Calculations on Au$_{2}$K$_{3}$NaP$_{2}$ in P2$_{1}$/m, #11 with r2SCAN+rVV10 yield a net magnetization of 0.0 μ_B/atom. With r2SCAN+rVV10, we obtain for ClGa$_{3}$Te$_{4}$ in P2$_{1}$/m, #11 a net magnetization of 0.0 μ_B/atom. Calculations on BePZr in P4/nmm, #129 with PBEsol yield a net magnetization of 0.0 μ_B/atom. Calculations on AlSbI in P-3m1 with rev-vdW-DF2 yield a net magnetization of 0.0 μ_B/atom. Calculations on PdPt$_{3}$S$_{4}$ in Cmmm, #65 with r2SCAN yield a net magnetization of 0.0 μ_B/atom. Calculations on HRhV$_{3}$ in Amm2, #38 with r2SCAN+rVV10 yield a net magnetization of 0.2 μ_B/atom. With PBEsol, we obtain for LiNaO$_{3}$Pb in C2/m, #12 a net magnetization of 0.0 μ_B/atom. With r2SCAN, we obtain for CuF2 in Pbca a net magnetization of 0.0 μ_B/atom. With r2SCAN+rVV10, we obtain for hafnium carbodiimide in C2/c, #15 a net magnetization of 0.0 μ_B/atom. Calculations on lithium aluminum hexafluoride in Pna2$_{1}$, #33 with r2SCAN+rVV10 yield a net magnetization of 0.0 μ_B/atom. Calculations on AlInMoO$_{6}$ in P321, #150 with r2SCAN+U yield a net magnetization of 0.0 μ_B/atom. With r2SCAN, we obtain for Tl4MoO5 in C2 a net magnetization of 0.0 μ_B/atom. Calculations on Na2NiRuAs2 in P21/m with r2SCAN (remark: the magnetic order is undecided) yield a net magnetization of 0.0 μ_B/atom. Calculations on Heusler GaLiPd$_{2}$ with PBEsol yield a net magnetization of 0.0 μ_B/atom. Calculations on Cs2K2HgS2 in P3m1 with r2SCAN+rVV10 yield a net magnetization of 0.0 μ_B/atom. With r2SCAN, we obtain for Ni$_{4}$P$_{11}$ in Cm, #8 a net magnetization of 0.0 μ_B/atom. With r2SCAN, we obtain for RuZn3 in Pm-3m a net magnetization of 0.0 μ_B/atom. With r2SCAN, we obtain for AlBiO$_{6}$W in P3, #143 a net magnetization of 0.0 μ_B/atom. With r2SCAN+rVV10, we obtain for ScBiSb2 in R-3m a net magnetization of 0.0 μ_B/atom. Calculations on CuHSr in R-3m, #166 with r2SCAN yield a net magnetization of 0.0 μ_B/atom. With r2SCAN+rVV10, we obtain for F$_{2}$O$_{3}$Si$_{2}$ in P2$_{1}$3, #198 a net magnetization of 0.0 μ_B/atom. With r2SCAN, we obtain for Mo$_{2}$Th in Fd-3m, #227 a net magnetization of 0.0 μ_B/atom. With r2SCAN, we obtain for Ga$_{4}$MgYb in P-6m2, #187 a net magnetization of 0.0 μ_B/atom. With r2SCAN+rVV10, we obtain for disodium trisilicate in P2$_{1}$/c, #14 a net magnetization of 0.0 μ_B/atom.